Formula  System  Functional  Bader charge of the reacting W atom at the transition state [e]  Bader charge of the reacting C atom at the transition state [e]  Bader charge of the reacting H atom at the transition state [e]
clean W(110) surface  reaction HfCp(NMe2)3 → C11H22HfN3* + H* (by C-H scission; HfCp(NMe2)3 = (cyclopentadienyl)tris(dimethylamido)hafnium) at a full inhibitor layer of hexafluoroacetylacetone (enol) (bound by Hhfac → C5HO2F6* + ½ H2; 2.0 per nm²), supercell area of 1.48 nm²  r2SCAN+rVV10  0.22  0.53  -0.22